amorphous gallium-zinc oxide (1:5 Ga:Zn), Zn atom (neighbours O at 1.94, 1.95 and 2.01 Å; H at 1.61 Å; nearest metal Zn at 2.93 Å; 1.61 Å from the defect) at interstitial H (charge -1; as H on metal; nearest metals Zn at 1.6 Å, Ga at 1.7 Å, Ga at 3.1 Å, Zn at 3.2 Å and Zn at 3.4 Å) | LAK ΔSCF on r²SCAN geometries (remark: not checked against measurements; a learned potential made the glass; usually not the lowest form at this charge; without the cell's charged background, about 0.2 eV higher per unit of positive charge) | zinc 2p core-level binding energy minus its mean value in the film without defects: -0.02 eV
amorphous-phase InGaZnO4, Zn atom (with a share of the trapped electrons; neighbours O at 1.94, 2.01 and 2.20 Å; nearest metal In at 2.65 Å; 1.89 Å from the defect) at an O vacancy holding one H (charge -1; as H on metal; the missing O was bonded to 2 In, 1 Ga and 1 Zn; nearest metals In at 1.8 Å, Zn at 1.9 Å, Ga at 2.3 Å, In at 2.6 Å and Zn at 3.0 Å) | HSE06 ΔSCF on r²SCAN geometries (remark: not checked against measurements; a learned potential made the glass; it may ionize in a larger cell; metals trap two of the electrons, and in HSE06 such forms are almost never as stable as charge +1; without the cell's charged background, about 0.2 eV higher per unit of positive charge) | zinc 2p core-level binding energy minus its mean value in the film without defects: -0.34 eV
amorphous In-Ga-Zn oxide (In:Ga:Zn = 1:3:6), Zn atom (neighbours O at 1.90, 1.93 and 2.08 Å; H at 1.68 Å; nearest metal Ga at 3.05 Å; 1.68 Å from the defect) at an O vacancy with one H 4.0 Å away (charge -1; as H on metal; the missing O was bonded to 2 Ga and 2 Zn; the metals nearest to the vacant site are Ga at 1.3 Å, Zn at 1.8 Å, Zn at 2.0 Å, Zn at 3.1 Å and Ga at 3.6 Å) | r²SCAN ΔSCF (remark: not checked against measurements; a learned potential made the glass; metals trap two of the electrons, and in HSE06 such forms are almost never as stable as charge +1; includes a lasting rearrangement of the glass; without the cell's charged background, about 0.2 eV higher per unit of positive charge) | zinc 2p core-level binding energy minus its mean value in the film without defects: -0.31 eV
amorphous In-Ga-Zn-O (In:Ga:Zn = 1:1:4), Zn atom (neighbours O at 1.94, 2.00, 2.09 and 2.20 Å; H at 1.81 Å; nearest metal Zn at 2.82 Å; 1.81 Å from the defect) at interstitial H (charge -1; as H on metal; nearest metals Zn at 1.8 Å, Ga at 1.8 Å, Zn at 2.2 Å, Zn at 2.5 Å and Zn at 2.7 Å) | r²SCAN ΔSCF (remark: not checked against measurements; a learned potential made the glass; usually not the lowest form at this charge; without the cell's charged background, about 0.2 eV higher per unit of positive charge) | zinc 2p core-level binding energy minus its mean value in the film without defects: 0.10 eV
amorphous In-Ga-Zn-O (In:Ga:Zn = 3:2:1), Zn atom (with a share of the trapped electrons; neighbours O at 1.91, 2.01 and 2.17 Å; nearest metal Ga at 2.39 Å; 1.48 Å from the defect) at an O vacancy with one H 3.5 Å away (charge -1; as H on metal; the missing O was bonded to 1 Ga and 3 Zn; the metals nearest to the vacant site are Zn at 1.5 Å, Ga at 1.7 Å, Zn at 2.0 Å, In at 3.3 Å and Ga at 3.5 Å) | HSE06 ΔSCF on r²SCAN geometries (remark: not checked against measurements; a learned potential made the glass; metals trap two of the electrons, and in HSE06 such forms are almost never as stable as charge +1; without the cell's charged background, about 0.2 eV higher per unit of positive charge) | zinc 2p core-level binding energy minus its mean value in the film without defects: 0.07 eV
amorphous InGaZnO4 with an amorphous HfO2 overlayer, Zn atom (bonded to 4 O at 1.91 to 2.17 Å; 2.3 Å from the defect's centre; 0.2 Å into the amorphous HfO2 from the interface) at interstitial H (charge +1; 1.0 Å into the amorphous InGaZnO4 from the interface) in a stack | PBEsol ΔSCF on HSE06 geometries (remark: atoms' shifts narrowly missed their lab check; one small model of the interface) | Zn 2p chemical shift relative to the same atom in the absence of the defect: 0.34 eV | initial-state component of the Zn 2p CLS vs. the same atom in the defect-free cell: 0.46 eV | screening part of the defect-induced Zn 2p core-level shift (same atom, with vs. without the defect): -0.12 eV
amorphous indium-zinc oxide (5:1 In:Zn), Zn atom (neighbours O at 2.01, 2.04, 2.07, 2.15 and 2.27 Å; nearest metal Zn at 2.68 Å), melt-quench model no. 3, without defects | HSE06 ΔSCF on r²SCAN geometries (remark: not checked against measurements; a learned potential made the glass) | zinc 2p core-level binding energy minus its mean value in the film without defects: 0.17 eV
amorphous InGaZn4O7 with an amorphous Al2O3 overlayer, Zn atom (bonded to 1 N at 1.93 Å and 3 O at 1.95 to 2.17 Å; bonded to the added N; 2.9 Å into the amorphous InGaZn4O7 from the interface) at an O vacancy with added N (charge 0; spin moment 1 μB; 2.2 Å into the amorphous InGaZn4O7 from the interface) in a stack | HSE06 ΔSCF (remark: atoms' shifts narrowly missed their lab check; one small model of the interface; the mean of any spin-split line) | Zn 2p chemical shift relative to the same atom in the absence of the defect: -0.25 eV
amorphous In-Ga-Zn-O (In:Ga:Zn = 4:1:1), Zn atom (with a share of the trapped electrons; neighbours O at 1.98, 2.04 and 2.05 Å; nearest metal Ga at 2.44 Å; 3.76 Å from the defect) at interstitial H (charge -1; as a hydroxyl; nearest metals Zn at 2.4 Å, In at 2.7 Å, In at 3.1 Å, Ga at 3.1 Å and Ga at 3.2 Å) | HSE06 ΔSCF on r²SCAN geometries (remark: not checked against measurements; a learned potential made the glass; it may ionize in a larger cell; metals trap two of the electrons, and in HSE06 such forms are almost never as stable as charge +1; includes a lasting rearrangement of the glass; without the cell's charged background, about 0.2 eV higher per unit of positive charge) | zinc 2p core-level binding energy minus its mean value in the film without defects: -0.51 eV
amorphous In-Ga-Zn oxide (In:Ga:Zn = 3:1:1), Zn atom (neighbours O at 2.00, 2.02, 2.05 and 2.11 Å; H at 1.72 Å; nearest metal In at 2.81 Å; 1.72 Å from the defect) at interstitial H (charge -1; as H on metal; nearest metals Zn at 1.7 Å, In at 1.8 Å, Zn at 2.8 Å, Ga at 3.1 Å and In at 3.2 Å) | r²SCAN ΔSCF (remark: not checked against measurements; a learned potential made the glass; usually not the lowest form at this charge; without the cell's charged background, about 0.2 eV higher per unit of positive charge) | zinc 2p core-level binding energy minus its mean value in the film without defects: 0.13 eV
zincblende zinc selenide, germanium atom occupying a zinc lattice site (GeZn), charge +2, atom: Zn with 4 Se at 2.42 to 2.57 Å, 4.1 Å from the defect | HSE06 ΔSCF on r²SCAN geometries (remark: such values missed their lab check, which had only other elements) | ΔBE(Zn 2p) vs. defect-free bulk: 0.77 eV
amorphous gallium-zinc oxide (1:2 Ga:Zn), Zn atom (with a share of the trapped electrons; neighbours O at 1.97, 2.05 and 2.22 Å; nearest metal Zn at 2.34 Å; 2.39 Å from the defect) at interstitial H (charge -1; as a hydroxyl; nearest metals Zn at 2.2 Å, Zn at 2.4 Å, Zn at 2.4 Å, Zn at 2.4 Å and Zn at 2.7 Å) | HSE06 ΔSCF on r²SCAN geometries (remark: not checked against measurements; a learned potential made the glass; metals trap two of the electrons, and in HSE06 such forms are almost never as stable as charge +1; includes a lasting rearrangement of the glass; without the cell's charged background, about 0.2 eV higher per unit of positive charge) | zinc 2p core-level binding energy minus its mean value in the film without defects: -0.53 eV
amorphous gallium-zinc oxide (5:1 Ga:Zn), Zn atom (neighbours O at 1.93, 2.00, 2.03 and 2.07 Å; nearest metal Ga at 2.83 Å), melt-quench model no. 4, without defects | LAK ΔSCF on r²SCAN geometries (remark: not checked against measurements; a learned potential made the glass) | zinc 2p core-level binding energy minus its mean value in the film without defects: 0.10 eV
amorphous gallium-zinc oxide (1:1 Ga:Zn), Zn atom (with a share of the trapped electrons; neighbours O at 2.05, 2.14 and 2.26 Å; nearest metal Zn at 2.42 Å; 4.21 Å from the defect) at an O vacancy holding one H (charge -1; as H on metal; the missing O was bonded to 1 Ga and 2 Zn; nearest metals Ga at 1.7 Å, Zn at 2.0 Å, Zn at 2.3 Å, Zn at 2.8 Å and Ga at 3.6 Å) | LAK ΔSCF on r²SCAN geometries (remark: not checked against measurements; a learned potential made the glass; it may ionize in a larger cell; metals trap two of the electrons; without the cell's charged background, about 0.2 eV higher per unit of positive charge) | zinc 2p core-level binding energy minus its mean value in the film without defects: -0.20 eV
amorphous In-Ga-Zn oxide (In:Ga:Zn = 2:3:1), Zn atom (with a share of the trapped electrons; neighbours O at 1.94, 1.99 and 2.00 Å; nearest metal In at 2.82 Å; 3.69 Å from the defect) at interstitial H (charge -1; as a hydroxyl; nearest metals Ga at 2.5 Å, In at 2.7 Å, In at 2.8 Å, In at 3.0 Å and Ga at 3.0 Å) | r²SCAN ΔSCF (remark: not checked against measurements; a learned potential made the glass; it may ionize in a larger cell; metals trap two of the electrons, and in HSE06 such forms are almost never as stable as charge +1; without the cell's charged background, about 0.2 eV higher per unit of positive charge) | zinc 2p core-level binding energy minus its mean value in the film without defects: -0.44 eV
amorphous InGaZnO4 with an amorphous SiO2 overlayer, Zn atom (bonded to 4 O at 1.92 to 2.08 Å; 4.5 Å from the defect's centre; 1.4 Å into the amorphous SiO2 from the interface) at an O vacancy with added N (charge +5; 2.1 Å into the amorphous InGaZnO4 from the interface) in a stack | HSE06 ΔSCF (remark: atoms' shifts narrowly missed their lab check; one small model of the interface; includes a wider rearrangement of the stack; an unsure alignment; atoms move off their sites; the passivant doesn't stay bonded at the defect) | Zn 2p chemical shift relative to the same atom in the absence of the defect: 1.93 eV